Calculated properties

r2SCAN+rVV10 run on rock-salt CdTe [Fm3̄m] finished: density ρ = 7.20 g/cm3, signed distance to the hull of all other phases (positive above) = 125 meV/atom, crystal binding energy relative to isolated atoms = 2.29 eV per atom, DOS at the Fermi level = 0.43 per eV per atom; vs experimental value: CdTe (F-43m): density = 5.849 g/cm³, cohesive energy = 2.06 eV per atom (heats of formation)